First-principles data

HfMo₂O₈ in P-3m1 / GGA-PBEsol / calculated band gap 3.30 eV
In3Ga2P2As3 in Cm / HLE17 / calculated band gap 0.45 eV